Computed values

We ran r2SCAN on W at a Ru site of the [$\bar{1}$11] Σ7 (321) symmetric tilt grain boundary in RuAl with the CsCl structure (most energetically favourable site, 1 impurity atom per 1.00 nm²) and found that its minimum W-Ru distance from the solute is 2.47 Å, its minimum W-Al distance from the solute is 2.65 Å, its Q$_{Bader}$(W solute) is -0.06 e and its Voronoi volume of the W solute is 14.3 Å3.